Calculated properties

## theta-Al2O3, pair made of N replacing O and an Al vacancy, charge -1, spin 1/2, on the Al site with 4 O at a mean 1.77 Å and the O site with 3 Al at a mean 1.79 Å, about C1 symmetry, nucleus: O with 4 Al at 1.78 to 2.03 Å, 2.89 Å from the atom with the most spin
DD-PBE0 on HSE06 geometries results
remark: this charge is never the stable one
Fermi contact hyperfine coupling a_iso of ¹⁷O: -4.55 MHz
¹⁷O anisotropic HFCC A_aniso (A∥ = A_iso + 2A_aniso): -1.64 MHz
e²qQ/h for ¹⁷O: -1.13 MHz
N↑ − N↓ in the atom's Voronoi cell: 0.009 electrons

## polar orthorhombic HfO2 in Pca2_1, No. 29, Ta replacing Hf, charge -1, spin 1, about C1 symmetry, nucleus: O with 2 Hf at 2.01 to 2.07 Å and 1 Ta at 2.18 Å, 2.18 Å from the atom with the most spin
DD-PBE0 on HSE06 geometries results
remark: the electron may be partly the host's own
Fermi contact hyperfine coupling a_iso of ¹⁷O: 0.68 MHz
¹⁷O anisotropic HFCC A_aniso (A∥ = A_iso + 2A_aniso): 1.40 MHz
e²qQ/h for ¹⁷O: 1.90 MHz
N↑ − N↓ in the atom's Voronoi cell: 0.070 electrons